First-principles data

Within DFT-PBE, Cd2HgS2Se in #156 (+1.6% (0001) biaxial strain, out-of-plane dimension fixed) is found to have a mean nearest-neighbour distance of 2.631 Å, a d_min(Cd–first shell) of 2.598 Å and a distance from cadmium to the furthest atom in its first coordination sphere of 2.714 Å.